{"compound": "LaV(PO4)2", "space_group": "C2", "method": "r²SCAN+U", "remark": "without LO-TO splitting", "highest optical phonon frequency at Γ [cm-1]": 1152}
{"compound": "linzhiite (FeSi2)", "method": "r²SCAN", "remark": "without LO-TO splitting", "highest optical phonon frequency at Γ [cm-1]": 557}